Computed values

According to r2SCAN+rVV10//rev-vdW-DF2, the reaction HCl* + O* → OH* + Cl* on Al-terminated Ni2Al3(10-11) (remark: the same calculation in rev-vdW-DF2 missed its lab check; the top lies below the separated reactants or products) has a reaction barrier referenced to the separately adsorbed reactants of -0.04 eV.
At the optB88-vdW//rev-vdW-DF2 level, the reaction Ru(C6H6)(chd)* + O* → Ru(chd)* + cyclo[CH(O)CHCHCHCHCH]* on Ru(0001) precovered with 5.0 O per nm² (1.59 nm² cell, chd: 1,3-cyclohexadiene) (remark: the same calculation in rev-vdW-DF2 missed its lab check on clean surfaces' barriers; only an estimate, as no saddle converged) shows a reaction barrier referenced to the separately adsorbed reactants of 1.13 eV.